Computed values

| Formula | Symmetry | Case | Method | Remark | Result |
|---|---|---|---|---|---|
| α-Al2O3 | R-3c | C on Al's site next to Ca on Al's site, charge -1, spin 1/2, about C1 symmetry | PBEsol on HSE06 geometries | - | net spin on all the Al atoms 0.04 electrons; net spin on all the C atoms 0.65 electrons; net spin on all the Ca atoms 0.00 electrons; net spin on all the O atoms 0.30 electrons |
| 2H-AlN | - | B–H defect pair (B(Al)–H(i)), spin-1/2 center with charge 0, near-Cs symmetry | PBEsol on HSE06 geometries | this charge is never the stable one | net spin on all the Al atoms 0.26 electrons; net spin on all the B atoms 0.44 electrons; net spin on all the H atoms 0.03 electrons; net spin on all the N atoms 0.27 electrons |